DFT results

crystal & case & method & remark & quadrupole coupling C_Q of ¹⁷O [MHz] & field-gradient asymmetry η \\
\hline
amorphous InGaZnO4 cooled from the melt at 270 K/ps & O atom (bonded to 1 In, 1 Ga and 1 Zn at 1.85 to 2.03 Å), defect-free quenched configuration #1 & r2SCAN meta-GGA & such values missed their lab check; a learned potential made the glass & 4.25 & 0.37 \\